Computed values

crystal & space group & system & functional & volume [Å^3/atom] \\
\hline
Pd1 Rh1 Sc2 & P4/mmm, #123 & - & vdW-DF-cx & 16.9 \\
PtPdNi2Si2 & P4mm & -1.6% uniaxial strain along [001] & r²SCAN & 12.5 \\